We ran DFT-PBE on Ta5Sb4 [I4/m] and found that its elastic shear modulus is 59 GPa and its Young's modulus is 149 GPa.
When MgMnPN3 [Cc] is calculated with r2SCAN+rVV10, the volume is 10.9 A^3/atom.